First-principles data

r²SCAN run on Si (Imma, #74) finished: calculated band gap = 1.1 eV [expt.: Si (Fd-3m): band gap 1.11 eV (298 K)]